Computed values

When bismuthinite (bismuth(III) sulfide) (Pnma, No. 62) (shear strain of +3.6% between the [010] and [100] directions) is calculated with HSE06+D3, the theoretical E_g (direct) is 2.140 eV, the ΔE vs. the undeformed cell is 0.459 meV/atom and the τ_shear is 0.157 GPa. When Bi2S3 (Pnma) is measured, the smallest direct gap is 1.7 eV (electrodeposited film).
We ran DFT (PBEsol) on Al3PAsSb (Cm) (at 1 GPa) (remark: without LO-TO splitting) and found that its highest phonon wavenumber at q = 0 (without LO–TO splitting) is 421 cm^-1.
We ran SevenNet-0 (machine-learned potential) on V4InC2Sb (P-6m2) (remark: without LO-TO splitting) and found that its highest phonon wavenumber at q = 0 (without LO–TO splitting) is 543 cm^-1.
When Ba2CuSe3 (Immm, No. 71) is calculated with hybrid DFT (HSE06), the theoretical energy gap is 0.00 eV.
We ran DFT (r2SCAN) on Rb2TeO2F4 (I4/m, No. 87) (ε_[001] = -1.6%, uniaxial) and found that its volume is 19.0 Å^3/atom.
We ran DFT (r2SCAN) on hexagonal-diamond germanium (under biaxial strain of +2.4% in the (11-20) plane, other dimensions fixed) and found that its ΔE vs. the undeformed cell is 13.93 meV/atom and its mean in-plane stress (negative in compression) is 3.866 GPa.
We ran DFT (r2SCAN) on Hf3V2In (Cmmm, No. 65) and found that its near-Fermi-level density of states (DOS, window half-width ≈ 0.2 eV) is 0.492 states/eV per atom, its spin polarization around the Fermi energy is -67.70 % and its highest spin moment of any atom is 2.260 Bohr magnetons.
We ran DFT (r2SCAN) on BeCu2 (I4/mmm, No. 139) (cell parameters taken from BeAu2) and found that its average distance from each atom to its closest neighbor is 2.519 Å and its mean distance between the copper site and the 4 closest atoms is 2.519 Å.